Calculated properties

AgBC₄P₄ (space group No. 215) was studied in GGA-PBEsol, where its lowest optical-branch frequency at the BZ center (negative for an imaginary mode) equals -54.45 cm⁻¹, its direction-averaged optical dielectric constant equals 3.885, its onset of the high-absorption region (α ≥ 10/μm) equals 3.010 eV, its reflectance at 589 nm equals 18.10 %, its n(589 nm) equals 2.481 and its k at 589 nm equals 0.000.
NaUO₄ (space group No. 166) (+3.6% biaxial strain parallel to (0001)) was studied in GGA-PBEsol, where its lowest optical-branch frequency at the BZ center (negative for an imaginary mode) equals 110.2 cm⁻¹.
Within PET-OMat-S (machine-learned potential), CsIO₃ (space group No. 160) ((0001) plane strained biaxially by -2.4%, remaining dimensions unchanged) is found to have a lowest optical-branch frequency at the BZ center (negative for an imaginary mode) of 71.21 cm⁻¹.
Within SevenNet-l3i5 (machine-learned potential), Zr2ZnAl (space group P4/mmm) (remark: doubtful: it relaxed to a cell whose proportions differ from the given one's by over 8%) is found to have a lowest optical-branch frequency at the BZ center (negative for an imaginary mode) of 121.1 cm⁻¹.
V₅RhCd₂ (space group No. 115) was studied in MACE-MPA-0 (machine-learned potential), where its lowest optical-branch frequency at the BZ center (negative for an imaginary mode) equals 51.75 cm⁻¹.
Within EAM (force field), TaWCo3Ni3 (space group Amm2) is found to have a lowest optical-branch frequency at the BZ center (negative for an imaginary mode) of 53.00 cm⁻¹.
MgPbSeTe (space group No. 25) was studied in GGA-PBEsol, where its lowest optical-branch frequency at the BZ center (negative for an imaginary mode) equals 47.03 cm⁻¹.
Within MACE-MPA-0 (machine-learned potential), TiAuZn₂ (space group No. 123) is found to have a lowest optical-branch frequency at the BZ center (negative for an imaginary mode) of 57.59 cm⁻¹.
Within PET-OMat-S (machine-learned potential), PbZnSeTe (space group P2/m) is found to have a lowest optical-branch frequency at the BZ center (negative for an imaginary mode) of -89.37 cm⁻¹.
Ga₂Sb₄N₃P₃ (space group No. 156) was studied in PET-MAD-S 1.6 (machine-learned potential), where its lowest optical-branch frequency at the BZ center (negative for an imaginary mode) equals 15.89 cm⁻¹.
In2WO6 (space group I-42m) was studied in DFT-LDA, where its lowest optical-branch frequency at the BZ center (negative for an imaginary mode) equals 69.60 cm⁻¹.
RuSn₈ (space group No. 189) was studied in GGA-PBEsol, where its lowest optical-branch frequency at the BZ center (negative for an imaginary mode) equals 36.82 cm⁻¹.
Within r²SCAN, HfZrIr₂Co₂In₂ (space group No. 115) is found to have a lowest optical-branch frequency at the BZ center (negative for an imaginary mode) of 85.35 cm⁻¹.
Within MACE-MPA-0 (machine-learned potential), Hf₂WCr₂Mo (space group No. 12) is found to have a lowest optical-branch frequency at the BZ center (negative for an imaginary mode) of 102.4 cm⁻¹.
CaIn2As (space group P4/mmm) was studied in GGA-PBEsol, where its lowest optical-branch frequency at the BZ center (negative for an imaginary mode) equals -61.86 cm⁻¹.
Within GGA-PBEsol, SrAlGeH (space group P3m1) (+2% biaxial strain in the (10-10) plane, other dimensions held) is found to have a lowest optical-branch frequency at the BZ center (negative for an imaginary mode) of 111.4 cm⁻¹.
Within MACE-MPA-0 (machine-learned potential), Ta₃WGe₃ (space group No. 160) is found to have a lowest optical-branch frequency at the BZ center (negative for an imaginary mode) of -52.54 cm⁻¹.
Within PET-OMat-S+D3(BJ) (machine-learned potential), SnSSe (space group P63mc) (+2% biaxial strain in the (0001) plane) is found to have a lowest optical-branch frequency at the BZ center (negative for an imaginary mode) of 26.08 cm⁻¹.
CdZn₄S₂Se₃ (space group No. 44) was studied in PET-OMat-S (machine-learned potential), where its lowest optical-branch frequency at the BZ center (negative for an imaginary mode) equals 45.04 cm⁻¹.
LaGa₂ (space group No. 191) ([11̄00] axis strained uniaxially by +2%) was studied in r²SCAN, where its lowest optical-branch frequency at the BZ center (negative for an imaginary mode) equals 57.90 cm⁻¹.
Sr3Al3Ge2NbO14 (space group P321) was studied in MACE-MPA-0 (machine-learned potential), where its lowest optical-branch frequency at the BZ center (negative for an imaginary mode) equals 62.94 cm⁻¹.
Within rVV10, Ge₃H₁₀Cl₂N₂O₄ (space group No. 2) is found to have a lowest optical-branch frequency at the BZ center (negative for an imaginary mode) of 34.19 cm⁻¹.
LaFePdSb₂ (space group No. 129) was studied in SevenNet-0 (machine-learned potential), where its lowest optical-branch frequency at the BZ center (negative for an imaginary mode) equals 18.54 cm⁻¹.
Within PET-OMat-S (machine-learned potential), Hf₂VNi₃ (space group No. 166) is found to have a lowest optical-branch frequency at the BZ center (negative for an imaginary mode) of 98.63 cm⁻¹.
Within GGA-PBEsol, Ti3Nb2Mo2 (space group C2/m) is found to have a lowest optical-branch frequency at the BZ center (negative for an imaginary mode) of 109.4 cm⁻¹.
HfCo5 (space group Cmmm) was studied in GGA-PBEsol, where its lowest optical-branch frequency at the BZ center (negative for an imaginary mode) equals 111.5 cm⁻¹.
SrPtH₄ (space group No. 71) was studied in GGA-PBEsol, where its lowest optical-branch frequency at the BZ center (negative for an imaginary mode) equals 96.32 cm⁻¹.
C₁₀H₁₆N₂O₂ (space group No. 2) was studied in r2SCAN+D3(BJ) (remark: doubtful), where its lowest optical-branch frequency at the BZ center (negative for an imaginary mode) equals 73.21 cm⁻¹.
Within PET-OMat-S (machine-learned potential), Mg₃Be₄S₃Te₄ (space group No. 160) is found to have a lowest optical-branch frequency at the BZ center (negative for an imaginary mode) of 17.91 cm⁻¹.
CoAg₂Sn₄ (space group No. 12) was studied in GGA-PBEsol, where its lowest optical-branch frequency at the BZ center (negative for an imaginary mode) equals 56.55 cm⁻¹.
ordered Ta₀.₂Nb₀.₈ (space group No. 87) was studied in MACE-MPA-0 (machine-learned potential), where its lowest optical-branch frequency at the BZ center (negative for an imaginary mode) equals 115.4 cm⁻¹.
SnPb5SeTe5 (space group Pm) was studied in PET-OMat-S (machine-learned potential), where its lowest optical-branch frequency at the BZ center (negative for an imaginary mode) equals 12.63 cm⁻¹.